SCAN+rVV10 gives monoclinic C2H6Hg (P21/c, no. 14) (remark: doubtful) a hole mass (harmonic mean over directions) of 2.112 m_e.